Computed values

We ran r2SCAN on Ti$_2$Si$_3$ (titanium silicide) [#194] and found that its enthalpy of formation is -0.40 eV/atom.